First-principles data

reaction MoCp(CO)2(NO)* → MoCp(CO)(NO)* + CO* on Mo(110) precovered with 1.7 (Cp) per nm², slab cell with a surface area of 1.75 nm² / optB88-vdW//rev-vdW-DF2 (remark: the same calculation in rev-vdW-DF2 missed its lab check on clean surfaces' barriers) / energy of the transition state relative to the gas-phase reactant: -5.69 eV
reaction Ru(C6H6)(chd)* → Ru(chd)* + C6H6* on Ru(0001) precovered with 10.1 H per nm², 1.59 nm² cell, chd: 1,3-cyclohexadiene / r2SCAN+rVV10//rev-vdW-DF2 (remark: the same calculation in rev-vdW-DF2 missed its lab check on clean surfaces' barriers; the search may have missed a lower arrangement of the layer; the path may rise further; any barrier to entering the layer is left out; only an estimate, as no saddle converged) / energy of the transition state relative to the gas-phase reactant: -1.01 eV
SiCl2(ads) → SiCl(ads) + Cl(ads) on Rh(111) at a CO precoverage of 7.9 nm⁻², slab cell with a surface area of 1.01 nm² / rev-vdW-DF2 (remark: this method missed its lab check on clean surfaces' barriers; any barrier to entering the layer is left out) / energy of the transition state relative to the gas-phase reactant: -2.44 eV